Simulation summary

ωB97M-V//r2SCAN+rVV10 run on α-cristobalite SiO2(101) terminated by 4.9 non-geminal single silanol groups per nm², reaction O-H* + CoCl2(tmeda) → O-CoCl(tmeda)* + HCl (first ligand exchange; tmeda = tetramethylethylenediamine), periodic surface cell, 1.63 nm² (remark: not checked against measurements) finished: adsorption energy before reaction (negative if bound) = -1.31 eV, reaction energy (from the separated reactants to the separated products) = -0.12 eV, reaction energy (from the separated reactants to the separated products, at the best site found) = -0.27 eV, reaction energy (from the separated reactants to the adsorbed products, before desorption) = -0.23 eV, desorption energy of the gaseous product = 0.12 eV